DFT results

formula  case  functional  remark  E_seg, 9th → 3rd layer, between dimer rows (negative if favorable) [eV]  segregation energy from the ninth to the third atomic layer (under a dimer row), negative if favourable [eV]  segregation energy from the ninth to the fourth atomic layer (between the dimer rows), negative if favourable [eV]  ΔE_seg (L9 → L4, sub-dimer-row site), <0 favourable [eV]  layer-9-to-layer-6 segregation energy, negative values favour segregation [eV]
Si(001)-(2×1):Br  neutral N atom on Si's site, periodic surface cell, 2.36 nm²  r2SCAN+rVV10  this method missed its lab check; includes a rearrangement of the surface  0.19  -0.46  0.18  -0.30  0.01